First-principles data

rhombohedral SnSi7 (tin silicide) (R3m), on the lattice of GeSi7; DFT-r2SCAN; average nearest-neighbor distance ⟨dNN⟩: 2.329 angstrom; average Sn-site bond length (4 nearest neighbors): 2.476 angstrom
monoclinic PdTeSe (P21/c), +1.6% uniaxial strain along [010]; DFT-HSE06; calculated electronic band gap: 0.00 eV
cubic lead diselenide (Pa-3), -1.2% biaxial strain in the (111) plane; DFT (LDA) (remark: without LO-TO splitting); highest-frequency Γ mode without LO–TO splitting: 261 cm-1
tetragonal Nb-Ni-Cu compound NbNi2Cu (I4/mmm); DFT-PBEsol; V/N: 12.3 A^3/atom
tetragonal BeZnS2 (beryllium zinc sulfide) (P-4m2), +1.5% uniaxial strain along [001]; DFT-HSE06; calculated Eg (direct): 4.264 eV
tetragonal CaRhN (calcium rhodium nitride) (P42/mmc); HISS; incompressibility: 114 GPa
KHF2 (R-3m); DFT-r2SCAN; mean clamped-ion dielectric constant: 1.669; directionally averaged long-wavelength refractive index: 1.292; ne − no: 0.044; vs experimental value: KHF2 (I4/mcm): refractive index 1.354 (single crystal, at 589 nm, in the basal plane)
RaHfO3 (Pm-3m); DFT (LDA); modulus of rigidity (Hill average): 113.9 GPa; Young's modulus (Voigt–Reuss–Hill average): 283.1 GPa; single-crystal elastic constant C11: 359.1 GPa; single-crystal elastic constant C12: 96.22 GPa; single-crystal elastic constant C44: 103.5 GPa